HSE12s gives titanium monosilicide(010) surface [Cmcm] (18.6 Å thick) (remark: doubtful: it includes the strain energy of another functional's geometry) a surface energy of 2.13 J/m².
PBEsol gives the (110) surface of Sn3Te [P4/mmm] (9.2 Å film) a surface energy of 0.38 J/m².
PBEsol predicts that the (010) surface of La2NiSb [Pnma] (6.7 Å film) has a surface energy of 1.13 J/m².
PBEsol gives the (001) surface of Y2HfN3 [I4/mmm] (14.1 Å film) a surface energy of 1.05 J/m².
PBEsol predicts that TiIrCoSi(110) surface [F-43m] (6.3 Å thick) (remark: not the ground state) has a surface energy of 1.80 J/m².
N12 gives LuCuSi(11-20) surface [P63/mmc] (8.1 Å thick) (remark: doubtful: it includes the strain energy of another functional's geometry) a surface energy of 1.88 J/m².
PET-OMAD-S (machine-learned potential) gives Nb2In5(100) surface [P4/mbm] (15.0 Å thick) a surface energy of 1.39 J/m².
PET-OMat-S (machine-learned potential) gives the (10-10) surface of Zr2Ni4InGa [P-3m1] (3.6 Å film) a surface energy of 2.11 J/m².